Calculated properties

ZrNi2Te3 (space group P2_1/m) by r2SCAN+rVV10 => atomic volume 23.9 Å³ per atom
WMnN2 (space group P6_3/mmc) by r2SCAN meta-GGA => compression modulus 275 GPa
MgSr3GeP4 (space group Pnna) by r2SCAN meta-GGA => magnetization M 0.00 μ_B/atom
Ga2GeSb (space group Cm) by r2SCAN+rVV10 => crystal density 5.53 g/cc, energy relative to competing phases 43 meV per atom, cohesive energy 3.29 eV atom⁻¹, N(E_F) 0.19 per eV per atom